1. Pt4CoNiCu8 (space group P2/m): PBEsol density of states within about 0.4 eV of the Fermi energy 0.621 states/eV per atom, DOS spin polarization near EF -35.16 %, max. atomic spin moment ms 1.656 μB, mixing energy relative to Pt₂NiCu₄ and Pt₂CoCu₄ in the R-3m structure 4.122 meV atom⁻¹
2. Cr₂Ti₆C₃N₅ (space group No. 1), neutral vacancy on the C sublattice (site 1 of 3), 32 atoms per supercell: r2SCAN average outward displacement of the defect's nearest neighbors 0.084 Å, maximum displacement of a host atom from its unrelaxed position 0.114 Å